clean (100) surface of Si0.5Ge0.5 with a p(2×2) arrangement of buckled dimers, one impact of a neutral 15 eV Ar atom, incident along the normal, aimed at a point 0.1 Å from the highest atom, which is Ge, on a line that passes 0.09 Å from Ge at the top and 1.84 Å from Ge 1.7 Å below the top, slab at 0 K, depths below the host's highest atom, negative above it | r2SCAN molecular dynamics (remark: one trajectory, not a mean) | nearest-neighbor distance of the projectile at t = 78.2 fs: 4.16 Å
uncovered Cu(111) substrate, one impact of a neutral 75 eV Ar atom, normal incidence, aimed 0.1 Å from the center of the widest gap in the top layer, impact parameters 1.36 and 1.47 Å to two top-layer Cu atoms, slab temperature 0 K, depth measured from the topmost host atom (negative above it) | r2SCAN molecular dynamics (remark: one trajectory, not a mean) | nearest-neighbor distance of the projectile at t = 0.7 fs: 3.96 Å | nearest-neighbor distance of the projectile at t = 4.1 fs: 3.36 Å | nearest-neighbor distance of the projectile at t = 7.5 fs: 2.78 Å | nearest-neighbor distance of the projectile at t = 11 fs: 2.24 Å | nearest-neighbor distance of the projectile at t = 14.5 fs: 1.77 Å | nearest-neighbor distance of the projectile at t = 18.2 fs: 1.50 Å
monolayer hexagonal BN (h-BN), freestanding, one impact of a neutral 25 eV H atom, impinging along the normal, aimed 0.1 Å from the highest B, with the line 0.10 Å from an B atom and 1.38 Å from an N atom at the top, surface at 0 K, depths below the host's highest atom (above it negative) | r2SCAN molecular dynamics (remark: one trajectory, not a mean) | nearest-neighbor distance of the projectile at t = 0.1 fs: 2.81 Å | nearest-neighbor distance of the projectile at t = 1 fs: 2.18 Å | nearest-neighbor distance of the projectile at t = 2 fs: 1.55 Å | nearest-neighbor distance of the projectile at t = 2.9 fs: 0.93 Å | nearest-neighbor distance of the projectile at t = 3.8 fs: 0.54 Å | nearest-neighbor distance of the projectile at t = 4.6 fs: 0.85 Å
clean (-111) surface of monoclinic HfO2, one impact of a neutral 25 eV F atom, normal incidence (θ = 0°), target point 0.1 Å from the highest Hf atom, passing 1.69 Å from O at top level and 0.10 Å from Hf 0.9 Å beneath the top, slab held at 0 K, depth below the uppermost host atom (negative values above it) | r2SCAN molecular dynamics (remark: the pseudopotentials make the closest collision's repulsion too high; one trajectory, not a mean) | nearest-neighbor distance of the projectile at t = 23.9 fs: 1.77 Å | nearest-neighbor distance of the projectile at t = 28.7 fs: 2.34 Å | nearest-neighbor distance of the projectile at t = 33.6 fs: 2.74 Å | nearest-neighbor distance of the projectile at t = 38.7 fs: 3.18 Å